{"compound": "HfMn2Ni9", "space_group": "P4/mmm", "method": "PBEsol", "near-Fermi-level density of states (DOS, window half-width ≈ 0.4 eV) [states/eV per atom]": 0.958, "spin polarization near the Fermi level [%]": 18.38, "largest local spin magnetic moment μ_spin [μB]": 3.142}
{"compound": "Hf2TaVS8", "space_group": "P3m1", "system": "on the lattice of Hf2TaZrS8", "method": "rVV10", "remark": "doubtful", "near-Fermi-level density of states (DOS, window half-width ≈ 0.4 eV) [states/eV per atom]": 0.417}
{"compound": "Ti3Ni4Ge4", "space_group": "Immm", "system": "external pressure of 9 GPa", "method": "SCAN+rVV10", "remark": "doubtful: the average over energy may be far from the value at the Fermi level itself, and can even change the other way", "near-Fermi-level density of states (DOS, window half-width ≈ 0.4 eV) [states/eV per atom]": 0.510}
{"compound": "TiMoHfO9", "space_group": "P4mm", "system": "fixed TiMoIrO9 cell", "method": "HISS", "near-Fermi-level density of states (DOS, window half-width ≈ 0.4 eV) [states/eV per atom]": 0.060, "spin polarization near the Fermi level [%]": -97.62, "largest local spin magnetic moment μ_spin [μB]": 1.746}
{"compound": "In4Al2N3Sb3", "space_group": "P3m1", "system": "external pressure of 0.5 GPa", "method": "LDA", "near-Fermi-level density of states (DOS, window half-width ≈ 0.4 eV) [states/eV per atom]": 0.360}
{"compound": "Li3CdIr4Rh4Al4", "space_group": "P-43m", "method": "PBEsol", "remark": "doubtful", "near-Fermi-level density of states (DOS, window half-width ≈ 0.4 eV) [states/eV per atom]": 0.615}
{"compound": "YBa2Au3O6", "space_group": "P4/mmm", "method": "PBEsol", "near-Fermi-level density of states (DOS, window half-width ≈ 0.4 eV) [states/eV per atom]": 0.087}
{"compound": "W2MnPtNi2", "space_group": "P4mm", "method": "HSE06", "near-Fermi-level density of states (DOS, window half-width ≈ 0.4 eV) [states/eV per atom]": 0.518, "largest local spin magnetic moment μ_spin [μB]": 3.955}